| Crystal | Symmetry | Method | Theoretical band gap [eV] |
|---|---|---|---|
| CsYIn2I4Br2 | P1 | DFT-HSE06 | 2.99 |